Simulation summary

F in place of one Ir atom in the top plane of the Ir(100) surface, F relaxes off the site
functional: RPBE on rescaled rev-vdW-DF2 geometries
remark: the same calculation in rev-vdW-DF2 missed its lab check on pure metals; the real surface reconstructs, unlike this one
E_sub (F from HF(g) − ½H2(g), Ir to Ir(s)): 0.72 eV
E_segr from a like site at 3.8 Å depth to this site (negative if exothermic): -3.94 eV

one sulfur atom incorporated on the aluminum sublattice of CoAl at 2.1 Å below the Al/Co-terminated (110) face
functional: RPBE on rescaled rev-vdW-DF2 geometries
remark: the same calculation in rev-vdW-DF2 missed its lab check on pure metals
substitution energy ΔE_sub (S reservoir: H2S gas minus H2, Al reservoir: solid Al): 2.13 eV
E_segr from a like site at 4.1 Å depth to this site (negative if exothermic): -0.73 eV

Sc in place of one Si atom 2.5 Å below the Ni/Si-terminated NiSi(111) surface, axes b < a < c
functional: BEEF-vdW on rescaled rev-vdW-DF2 geometries
remark: the same calculation in rev-vdW-DF2 missed its lab check on pure metals
energy to replace one silicon atom with scandium using the elemental solids as reservoirs: -0.24 eV
E_segr from a like site at 4.9 Å depth to this site (negative if exothermic): -0.21 eV

Mo_Ni in δ-Ni2Si(100) (Ni-terminated, 0.7 Å below the surface), indexed with b < a < c
functional: rev-vdW-DF2
remark: this method missed its lab check on pure metals; the clean slab may be magnetic
substitution energy of Mo for Ni relative to solid Mo and ferromagnetic bulk Ni: 1.90 eV

In in place of one Ta atom 4.2 Å below the Si-terminated TaSi2(10-12) surface
functional: r²SCAN+rVV10 on rescaled rev-vdW-DF2 geometries
remark: the same calculation in rev-vdW-DF2 missed its lab check on pure metals
In-on-Ta defect formation energy E_f (chemical potentials: gas-phase InH3 − 3/2 H2 for In, elemental solid for Ta): 2.63 eV

Mo substituting for one Pd atom at a depth of 4.5 Å in Pd(111)
functional: RPBE on rescaled rev-vdW-DF2 geometries
remark: the same calculation in rev-vdW-DF2 missed its lab check on pure metals
energy to replace one palladium atom with molybdenum using the elemental solids as reservoirs: -1.12 eV

N substituting for one Rh atom at a depth of 1.2 Å in Rh(110), structural relaxation displaces nitrogen from the site
functional: BEEF-vdW on rescaled rev-vdW-DF2 geometries
remark: the same calculation in rev-vdW-DF2 missed its lab check on pure metals; metastable, as a structure with a displaced host atom lies lower
N-on-Rh defect formation energy E_f (chemical potentials: gas-phase NH3 − 3/2 H2 for N, elemental solid for Rh): 1.88 eV
E_segr from a like site at 5.2 Å depth to this site (negative if exothermic): -1.54 eV

Mg substituting for one Pt atom at a depth of 2.3 Å in Pt(111)
functional: RPBE on rescaled rev-vdW-DF2 geometries
remark: the same calculation in rev-vdW-DF2 missed its lab check on pure metals
energy to replace one platinum atom with magnesium using the elemental solids as reservoirs: -2.70 eV
E_segr from a like site at 4.6 Å depth to this site (negative if exothermic): -0.23 eV

Sn in place of one Al atom 4.0 Å below the Al-terminated Al3Ta(110) surface
functional: RPBE on rescaled rev-vdW-DF2 geometries
remark: the same calculation in rev-vdW-DF2 missed its lab check on pure metals
formation energy of substitutional Sn on the Al site (relative to bulk solid α-Sn and Al): 1.47 eV

S substituting for one W atom at a depth of 2.2 Å in W(110)
functional: rev-vdW-DF2
remark: this method missed its lab check on pure metals
substitution energy ΔE_sub (S reservoir: H2S gas minus H2, W reservoir: solid W): 2.19 eV
E_segr from a like site at 4.4 Å depth to this site (negative if exothermic): 0.10 eV

Ge in place of one Si atom 0.6 Å below the Si-terminated hexagonal MoSi2(10-11) surface
functional: r²SCAN+rVV10 on rescaled rev-vdW-DF2 geometries
remark: the same calculation in rev-vdW-DF2 missed its lab check on pure metals
energy to replace one silicon atom with germanium using the elemental solids as reservoirs: -0.03 eV
E_segr from a like site at 4.5 Å depth to this site (negative if exothermic): -0.69 eV

Zn in place of one Al atom 2.7 Å below the Al-terminated γ-TiAl(110) surface, indices of the four-atom cell
functional: r²SCAN+rVV10 on rescaled rev-vdW-DF2 geometries
remark: the same calculation in rev-vdW-DF2 missed its lab check on pure metals; the slab may have a lower magnetic state
energy to replace one aluminum atom with zinc using the elemental solids as reservoirs: 0.44 eV
E_segr from a like site at 5.5 Å depth to this site (negative if exothermic): -0.01 eV